According to TM, Sc$_{5}$In$_{4}$Ge (#123) (+3% biaxial strain in the (110) plane) has a DOS within ~0.2 eV of E$_{F}$ of 1.102 states/eV per atom.

According to r2SCAN, FeSi (#14) (-0.8% uniaxial strain along [100]) has a DOS within ~0.2 eV of E$_{F}$ of 0.482 states/eV per atom, a spin polarization near the Fermi level of -79.26 %, a max. atomic spin moment m$_{s}$ of 1.117 Bohr magnetons, a strain energy per atom of 0.854 meV per atom and a uniaxial tensile stress (negative in compression) of -3.212 GPa.

At the TPSS level, BaSrRu$_{2}$O$_{6}$ (#156) shows a DOS within ~0.2 eV of E$_{F}$ of 0.699 states/eV per atom.

At the PBEsol level, HfMoFe (Imma) shows a DOS within ~0.2 eV of E$_{F}$ of 0.935 states/eV per atom.

At the LAK level, Zr3NbIn2C2 (P3m1) shows a DOS within ~0.2 eV of E$_{F}$ of 0.334 states/eV per atom.

At the vdW-DF2 level, Sn$_{2}$Te$_{2}$Se (#36) shows a DOS within ~0.2 eV of E$_{F}$ of 0.543 states/eV per atom.

According to r2SCAN+rVV10, IrPt$_{2}$PdSi$_{4}$ (#6) (-2.4% uniaxial strain along [001]) has a DOS within ~0.2 eV of E$_{F}$ of 0.213 states/eV per atom.

According to r2SCAN, In2VCl5Br (I4mm) (remark: doubtful) has a DOS within ~0.2 eV of E$_{F}$ of 0.561 states/eV per atom.

At the SCAN+rVV10 level, TaVCo$_{2}$ (#11) (at 12 GPa) shows a DOS within ~0.2 eV of E$_{F}$ of 0.761 states/eV per atom.

According to PBEsol, VS (Pnma) (-1.6% biaxial strain in the (010) plane) has a DOS within ~0.2 eV of E$_{F}$ of 0.867 states/eV per atom, a strain energy per atom of 7.308 meV per atom and a half-trace of the in-plane stress tensor (compression negative) of -5.608 GPa.

According to PBEsol+SOC, TmMg$_{3}$ (#221) has a DOS within ~0.2 eV of E$_{F}$ of 2.806 states/eV per atom, a max. atomic spin moment m$_{s}$ of 1.110 Bohr magnetons and a maximum on-site orbital magnetic moment (absolute value) of 2.108 Bohr magnetons.

According to r2SCAN, Rh$_{3}$IrAl$_{4}$ (#123) (-2% biaxial strain in the (110) plane) has a DOS within ~0.2 eV of E$_{F}$ of 0.266 states/eV per atom, a strain energy per atom of 15.14 meV per atom and a half-trace of the in-plane stress tensor (compression negative) of -9.551 GPa.

At the r2SCAN level, ScTiIr$_{2}$ (#123) (on the lattice of ScTiNi2) shows a DOS within ~0.2 eV of E$_{F}$ of 0.726 states/eV per atom and a Fermi-surface average of v$_{F}$ of 3.784 10⁵ m/s.

According to LDA (VWN), Cr3Co (Pm-3n) has a DOS within ~0.2 eV of E$_{F}$ of 1.605 states/eV per atom, a spin polarization near the Fermi level of -5.27 % and a max. atomic spin moment m$_{s}$ of 0.507 Bohr magnetons.

At the PBEsol level, ordered Ta$_{0.5}$Nb$_{0.5}$Mo (#47) (-2% biaxial strain in the (010) plane) shows a DOS within ~0.2 eV of E$_{F}$ of 0.634 states/eV per atom, a Fermi-surface average of v$_{F}$ of 7.161 10⁵ m/s, a strain energy per atom of 14.02 meV per atom and a half-trace of the in-plane stress tensor (compression negative) of -7.261 GPa.

At the PBEsol level, L12 Pt$_{3}$Al (+0.8% biaxial strain in the (110) plane) shows a DOS within ~0.2 eV of E$_{F}$ of 0.667 states/eV per atom, a Fermi-surface average of v$_{F}$ of 3.838 10⁵ m/s, a strain energy per atom of 2.568 meV per atom and a half-trace of the in-plane stress tensor (compression negative) of 3.461 GPa.

At the HSE06 level, La$_{2}$Rh$_{4}$FeBi$_{3}$ (#115) (remark: not the ground state) shows a DOS within ~0.2 eV of E$_{F}$ of 0.360 states/eV per atom, a spin polarization near the Fermi level of -25.73 % and a max. atomic spin moment m$_{s}$ of 3.498 Bohr magnetons.

At the PBEsol level, WCrCo (#74) shows a DOS within ~0.2 eV of E$_{F}$ of 1.008 states/eV per atom.

According to LDA, MoTeSe (Pmn21) has a DOS within ~0.2 eV of E$_{F}$ of 0.333 states/eV per atom, a Hill-averaged shear modulus G$_{H}$ of 81.71 GPa, a polycrystalline Young's modulus (Hill) of 199.0 GPa, a Hill-averaged Poisson ratio of 0.218, a polycrystalline longitudinal sound velocity of 5.329 km s⁻¹ and a transverse wave speed c$_{T}$ in a polycrystalline solid of 3.200 km s⁻¹.

At the HSE03 level, A15 V$_{3}$Co (+3% uniaxial strain along [110]) (remark: doubtful: the average over energy may be far from the value at the Fermi level itself, and can even change the other way) shows a DOS within ~0.2 eV of E$_{F}$ of 0.421 states/eV per atom.

According to LDA, Ir$_{2}$B$_{3}$ (#194) (on the lattice of Co2B3) has a DOS within ~0.2 eV of E$_{F}$ of 0.244 states/eV per atom.

According to PBEsol, Ta$_{3}$SiC (#63) has a DOS within ~0.2 eV of E$_{F}$ of 0.415 states/eV per atom, a Hill-averaged shear modulus G$_{H}$ of 133.0 GPa, a polycrystalline Young's modulus (Hill) of 340.0 GPa, a Hill-averaged Poisson ratio of 0.278, a polycrystalline longitudinal sound velocity of 5.591 km s⁻¹ and a transverse wave speed c$_{T}$ in a polycrystalline solid of 3.100 km s⁻¹.

At the PBEsol level, Rh3Ni5 (Cmmm) shows a DOS within ~0.2 eV of E$_{F}$ of 1.897 states/eV per atom, a spin polarization near the Fermi level of -9.64 % and a max. atomic spin moment m$_{s}$ of 0.357 Bohr magnetons.

At the HSE06 level, La3B2C2O2 (C2/m) shows a DOS within ~0.2 eV of E$_{F}$ of 0.121 states/eV per atom.